{"formula": "the aqueous equilibrium C10H13N2O8³⁻ ⇌ C10H12N2O8⁴⁻ + H⁺", "case": "ligand, in any protonation state: ethylenediaminetetraacetate", "xc": "PBE0-D3(BJ)/SMD//B3LYP-D4 with 12 explicit outer waters", "remark": "the method's mean absolute error on like measurements is 1.6 log units", "pK_a at 25 °C": 16.1}
{"formula": "reaction [Zn(OH)(H2O)5]⁺ ⇌ [Zn(OH)2(H2O)3] + H2O + H⁺ in aqueous solution", "xc": "ωB97M-V/SMD//B3LYP-D4 with no outer waters and a literature proton hydration energy", "remark": "this method missed its lab check; the method's mean absolute error on like measurements is 4.1 log units", "pK_a at 25 °C": 7.3, "standard Gibbs energy of reaction (Δ_rG°) at 25 °C [kJ mol⁻¹]": 41.8}
{"formula": "aqueous equilibrium [Cu(C3H2O4)(H2O)2]⁻ ⇌ [Cu(C3H2O4)(OH)]²⁻ + H2O + H⁺", "case": "ligand, in any protonation state: malonate", "xc": "LC-ωPBE-D3(BJ)/SMD//B3LYP-D4 with no outer waters and a literature proton hydration energy", "remark": "the same calculation in ωB97M-V/SMD missed its lab check; the method's mean absolute error on like measurements is 4.1 log units", "pK_a at 25 °C": 10.5}
{"formula": "the aqueous equilibrium [Fe(NH2OH)(H2O)5]²⁺ ⇌ [Fe(NH2OH)(OH)(H2O)4]⁺ + H⁺", "case": "ligand, in any protonation state: hydroxylamine", "xc": "ωB97M-V/C-PCM//B3LYP-D4 with no outer waters and a literature proton hydration energy", "remark": "the same calculation in ωB97M-V/SMD missed its lab check", "pK_a at 25 °C": 2.5}
{"formula": "the aqueous equilibrium [Co(C4H4O6)(H2O)3] ⇌ [Co(C4H3O6)(H2O)3]⁻ + H⁺", "case": "ligand, in any protonation state: L-tartrate", "xc": "ωB97M-V/SMD//B3LYP-D4 with 12 explicit outer waters", "remark": "this method missed its lab check; the method's mean absolute error on like measurements is 1.6 log units", "pK_a at 25 °C": 7.8, "standard Gibbs energy of reaction (Δ_rG°) at 25 °C [kJ mol⁻¹]": 44.5}
{"formula": "reaction [Co(CH2N5)(H2O)5]⁺ ⇌ [Co(CH2N5)(OH)(H2O)3] + H2O + H⁺ in aqueous solution", "case": "ligand, in any protonation state: 5-aminotetrazolate", "xc": "PBE0-D3(BJ)/SMD//B3LYP-D4 with no outer waters and a literature proton hydration energy", "remark": "the same calculation in ωB97M-V/SMD missed its lab check; the method's mean absolute error on like measurements is 4.1 log units", "pK_a at 25 °C": 10.7}
{"formula": "conversion of [MoO2F(OH)(H2O)2] to [MoO3F(H2O)]⁻ in water by H⁺ dissociation coupled with H2O elimination", "xc": "PBE0-D3(BJ)/SMD//B3LYP-D4 with no outer waters and a literature proton hydration energy", "remark": "the same calculation in ωB97M-V/SMD missed its lab check; the method's mean absolute error on like measurements is 4.1 log units", "pK_a at 25 °C": 1.2}
{"formula": "aqueous equilibrium [MoO(O2)2(OH)(H2O)]⁻ ⇌ [MoO2(O2)2]²⁻ + H2O + H⁺", "case": "ligand, in any protonation state: peroxide", "xc": "ωB97M-V/SMD//B3LYP-D4 with 12 explicit outer waters", "remark": "this method missed its lab check; the method's mean absolute error on like measurements is 1.6 log units", "pK_a at 25 °C": 7.8, "standard Gibbs energy of reaction (Δ_rG°) at 25 °C [kJ mol⁻¹]": 44.4}
{"formula": "aqueous equilibrium [La(NH3)(H2O)7]³⁺ + H2O ⇌ [La(NH3)(OH)(H2O)7]²⁺ + H⁺", "xc": "ωB97M-V/SMD//B3LYP-D4 with 12 explicit outer waters", "remark": "this method missed its lab check; the method's mean absolute error on like measurements is 1.6 log units", "pK_a at 25 °C": 8.0, "standard Gibbs energy of reaction (Δ_rG°) at 25 °C [kJ mol⁻¹]": 45.5}
{"formula": "the aqueous equilibrium [Ge(C6H5O7)(OH)2(H2O)]⁻ ⇌ [Ge(C6H4O7)(OH)2(H2O)]²⁻ + H⁺", "case": "ligand, in any protonation state: citrate", "xc": "PBE0-D3(BJ)/SMD//B3LYP-D4 with 12 explicit outer waters", "remark": "the same calculation in ωB97M-V/SMD missed its lab check; the method's mean absolute error on like measurements is 2.2 log units", "pK_a at 25 °C": 6.6}
{"formula": "conversion of [LaF3(H2O)5] to [LaF3(OH)(H2O)3]⁻ in water by H⁺ dissociation coupled with H2O elimination", "xc": "r²SCAN-D4/SMD//B3LYP-D4 with no outer waters and a literature proton hydration energy", "remark": "the same calculation in ωB97M-V/SMD missed its lab check; the method's mean absolute error on like measurements is 4.0 log units", "pK_a at 25 °C": 14.1}
{"formula": "[Pt(OH)2(H2O)4]²⁺(aq) ⇌ [Pt(OH)3(H2O)3]⁺(aq) + H⁺(aq)", "xc": "ωB97M-V/SMD//B3LYP-D4 with 12 explicit outer waters", "remark": "this method missed its lab check; the method's mean absolute error on like measurements is 1.6 log units", "pK_a at 25 °C": -1.4, "standard Gibbs energy of reaction (Δ_rG°) at 25 °C [kJ mol⁻¹]": -8.1}
{"formula": "[Ce(HSO4)(H2O)7]²⁺(aq) ⇌ [Ce(SO4)(H2O)7]⁺(aq) + H⁺(aq)", "case": "ligand, in any protonation state: sulfate", "xc": "r²SCAN-D4/SMD//B3LYP-D4 with no outer waters and a literature proton hydration energy", "remark": "the same calculation in ωB97M-V/SMD missed its lab check; the method's mean absolute error on like measurements is 4.0 log units; Ce's f orbital was held fixed, which can move it by several kJ/mol", "pK_a at 25 °C": -3.0}
{"formula": "aqueous-phase deprotonation [Ga(C3H3O4)(H2O)5]²⁺ → [Ga(C3H2O4)(H2O)4]⁺ + H⁺ + H2O", "case": "ligand, in any protonation state: malonate", "xc": "r²SCAN-D4/SMD//B3LYP-D4 with 12 explicit outer waters", "remark": "the same calculation in ωB97M-V/SMD missed its lab check; the method's mean absolute error on like measurements is 2.6 log units", "pK_a at 25 °C": -4.9}
{"formula": "conversion of [Ti(C4H4O6)(OH)2(H2O)2] to [Ti(C4H3O6)(OH)2(H2O)]⁻ in water by H⁺ dissociation coupled with H2O elimination", "case": "ligand, in any protonation state: L-tartrate", "xc": "ωB97M-V/SMD//B3LYP-D4 with 12 explicit outer waters", "remark": "this method missed its lab check; the method's mean absolute error on like measurements is 1.6 log units", "pK_a at 25 °C": 1.0, "standard Gibbs energy of reaction (Δ_rG°) at 25 °C [kJ mol⁻¹]": 5.6}
{"formula": "aqueous deprotonation step [MoO3(OH)]⁻ → [MoO4]²⁻ + H⁺", "xc": "r²SCAN-D4/SMD//B3LYP-D4 with no outer waters and a literature proton hydration energy", "remark": "the same calculation in ωB97M-V/SMD missed its lab check; the method's mean absolute error on like measurements is 4.0 log units", "pK_a at 25 °C": 10.0}
{"formula": "aqueous H⁺ dissociation ([WO(O2)(OH)2(H2O)2] = [WO2(O2)(OH)]⁻ + 2 H2O + H⁺)", "case": "ligand, in any protonation state: peroxide", "xc": "PBE0-D3(BJ)/SMD//B3LYP-D4 with 12 explicit outer waters", "remark": "the same calculation in ωB97M-V/SMD missed its lab check; the method's mean absolute error on like measurements is 2.2 log units", "pK_a at 25 °C": -0.3}
{"formula": "dissociation of [In(C6H4O2)(H2O)4]⁺ into [In(C6H4O2)(OH)(H2O)3] and H⁺ in aqueous solution", "case": "ligand, in any protonation state: catecholate", "xc": "PBE0-D3(BJ)/SMD//B3LYP-D4 with no outer waters and a literature proton hydration energy", "remark": "the same calculation in ωB97M-V/SMD missed its lab check; the method's mean absolute error on like measurements is 4.1 log units", "pK_a at 25 °C": 4.5}
{"formula": "aqueous deprotonation step [MoO3(C2H4NO2)(H2O)]⁻ → [MoO3(C2H4NO2)(OH)]²⁻ + H⁺", "case": "ligand, in any protonation state: glycinate", "xc": "ωB97M-V/SMD//B3LYP-D4 with no outer waters and a literature proton hydration energy", "remark": "this method missed its lab check; the method's mean absolute error on like measurements is 4.1 log units", "pK_a at 25 °C": 11.1, "standard Gibbs energy of reaction (Δ_rG°) at 25 °C [kJ mol⁻¹]": 63.2}
{"formula": "the aqueous equilibrium [Cu(SO4)(H2O)5] ⇌ [Cu(SO4)(OH)(H2O)4]⁻ + H⁺", "case": "ligand, in any protonation state: sulfate", "xc": "ωB97M-V/SMD//B3LYP-D4 with 12 explicit outer waters", "remark": "this method missed its lab check; the method's mean absolute error on like measurements is 1.6 log units", "pK_a at 25 °C": 6.7, "standard Gibbs energy of reaction (Δ_rG°) at 25 °C [kJ mol⁻¹]": 38.4}
{"formula": "the aqueous equilibrium [Cu(C2H4NO2)(H2O)4]⁺ ⇌ [Cu(C2H4NO2)(OH)(H2O)2] + H2O + H⁺", "case": "ligand, in any protonation state: glycinate", "xc": "r²SCAN-D4/SMD//B3LYP-D4 with no outer waters and a literature proton hydration energy", "remark": "the same calculation in ωB97M-V/SMD missed its lab check; the method's mean absolute error on like measurements is 4.0 log units", "pK_a at 25 °C": 6.5}
{"formula": "aqueous-phase deprotonation [Pb(H2O)6]²⁺ → [Pb(OH)(H2O)4]⁺ + H⁺ + H2O", "xc": "ωB97M-V/SMD//B3LYP-D4 with no outer waters and a literature proton hydration energy", "remark": "this method missed its lab check; the method's mean absolute error on like measurements is 4.1 log units", "pK_a at 25 °C": 5.1, "standard Gibbs energy of reaction (Δ_rG°) at 25 °C [kJ mol⁻¹]": 29.3}
{"formula": "aqueous deprotonation step [MoO2(C6H6O7)(OH)]⁻ → [MoO2(C6H5O7)(OH)]²⁻ + H⁺", "case": "ligand, in any protonation state: citrate", "xc": "PBE0-D3(BJ)/SMD//B3LYP-D4 with 12 explicit outer waters", "remark": "the same calculation in ωB97M-V/SMD missed its lab check; the method's mean absolute error on like measurements is 2.2 log units", "pK_a at 25 °C": 4.0}
{"formula": "the aqueous equilibrium [Ga(C6H4O2)(H2O)4]⁺ ⇌ [Ga(C6H4O2)(OH)(H2O)3] + H⁺", "case": "ligand, in any protonation state: catecholate", "xc": "ωB97M-V/SMD//B3LYP-D4 with no outer waters and a literature proton hydration energy", "remark": "this method missed its lab check; the method's mean absolute error on like measurements is 4.1 log units", "pK_a at 25 °C": 0.2, "standard Gibbs energy of reaction (Δ_rG°) at 25 °C [kJ mol⁻¹]": 1.0}